Calculated properties

According to DFT (r2SCAN), the (201) surface of BaYGe (Pnma) has a γ_surf of 0.61 J/m2.

According to DFT (r2SCAN), the (001) surface of NbMoO4 (Pbcn) has a γ_surf of 1.22 J/m2.